Simulation summary

[r2SCAN+U] SrLaFeMoO6 in P2_1: E_f = -2.71 eV/atom
[r2SCAN+rVV10] SnC in P-3m1: E_f = 0.28 eV/atom
[r2SCAN] Mn7OsIr2Ga2 in I-4m2: E_f = -0.35 eV/atom
[r2SCAN+rVV10] AgHg2AlSe4 in I-42m: E_f = -0.47 eV/atom
[r2SCAN+rVV10] Si2S5 in I4_1/acd: E_f = -0.57 eV/atom
[r2SCAN] WC-type CrC in P-6m2: E_f = 0.09 eV/atom
[r2SCAN] Hf3TiN5 in P-1: E_f = -1.80 eV/atom
[r2SCAN+U] BaCuFeO3 in P4/nmm: E_f = -1.87 eV/atom
[r2SCAN+rVV10] Sc(AsF6)F2 in P2_1/c: E_f = -3.06 eV/atom
[PBEsol] LaCr2Th2N6 in I4/mmm: E_f = -1.34 eV/atom
[r2SCAN] AlTiN in P4/nmm: E_f = -1.11 eV/atom
[r2SCAN] Sr3NiSi5 in P-62m: E_f = -0.55 eV/atom
[r2SCAN+rVV10] Co3In3P4 in P2_1: E_f = -0.32 eV/atom
[r2SCAN] Ca2YP in Immm: E_f = -0.72 eV/atom
[r2SCAN+U] ZnNi3O4 in P-3m1: E_f = -1.32 eV/atom
[r2SCAN+rVV10] RhTiS3 in P1: E_f = -1.13 eV/atom
[r2SCAN] Mn4Ni3Cu8Al in P4/mmm: E_f = -0.11 eV/atom
[r2SCAN+U] Cu3CdMnAsO6 in C2: E_f = -1.22 eV/atom
[r2SCAN+rVV10] Al2TiTe5 in C2/m: E_f = -0.61 eV/atom
[r2SCAN+rVV10] Sn2GeAs4 in P-42_1m, without spin polarization: E_f = -0.02 eV/atom
[r2SCAN+U+rVV10] CsNa2YAl2V8Si14O46 in P1: E_f = -2.89 eV/atom
[r2SCAN] Zr2AgB3 in R-3m: E_f = -0.77 eV/atom
[r2SCAN+rVV10] Mg3SiPN5 in P2_12_12_1: E_f = -1.25 eV/atom
[r2SCAN+U+rVV10] Sn2VO6 in P42/mnm: E_f = -2.13 eV/atom